First-principles data

| compound | case | functional | remark | result |
|---|---|---|---|---|
| reaction Ru(dmpd)2(g) + 1/2 CH3OH(g) → Ru(s) + 2 Hdmpd(g) + 1/2 CO(g) | Hdmpd: 2,4-dimethyl-1,3-pentadiene, dmpd: 2,4-dimethylpentadienyl | r2SCAN+rVV10//rev-vdW-DF2 | this method missed its lab check, putting depositions too far uphill | electronic energy of reaction -0.31 eV; ΔrG at 200 °C, pi = 1 bar for every gas -1.53 eV; ΔrG at 300 °C, pi = 1 bar for every gas -1.77 eV; ΔrG at 400 °C, pi = 1 bar for every gas -2.01 eV |
| shorted FeCAP made of (001)-oriented Pca21 Hf0.5Zr0.5O2 and Mo(110) electrodes | 8 cation planes thick, ordered alloy, bcc Mo strained to fit the film, abrupt single-domain model, polarization counted from cubic fluorite, with Ru in place of the metal of the electrode's first plane at its top interface, polarized toward the top interface, at the interface that the polarization points toward | r2SCAN+rVV10 | not checked against measurements; an electrode reconstructed | out-of-plane separation Δz between the film's outermost cations and the electrode's terminating plane 2.44 Å; out-of-plane buckling of the electrode's atomic layer adjacent to the film 0.37 Å; net Bader charge on the half of the electrode adjacent to the interface -1.60 e/nm²; average atoms-in-molecules (AIM) charge q(O) of the film's outermost oxygen -1.24 e; maximum height of the film's O atoms above its outermost cation plane 0.55 Å |
| clean GaAs(110) surface | N atom (bonded to 2 C, and to Ga of the surface) of intact adsorbed Sn(NMe2)4, coverage 0.74 per nm² | r2SCAN ΔSCF on r2SCAN+rVV10 geometries | not checked against measurements; partly dissociated, with a bond stretched by over 18% | N 1s core-electron binding energy shift (ΔCEBE) relative to N attached to 2 C and one Sn in gaseous Sn(N(CH3)2)4 -0.34 eV; initial-state term of the nitrogen 1s core-level shift (CLS), taking nitrogen bonded to 2 C and Sn in an isolated Sn[N(CH₃)₂]₄ molecule as zero 1.68 eV; final-state effect in the N 1s core-level binding energy shift with respect to N coordinated to 2 C and Sn in gas-phase TDMASn -2.02 eV |
| (110)-oriented α-PdCl2 | reaction Pd* + 2 Cl* + 2 Hhfac(g) → Pd vacancy + Pd(hfac)2(g) + 2 HCl(g) at a top Pd atom (originally bonded to 4 Cl), 1.55 nm² cell | rev-vdW-DF2//r2SCAN+rVV10 | r2SCAN+rVV10 missed its lab check on which materials etch | overall energy of reaction per atom etched 3.15 eV |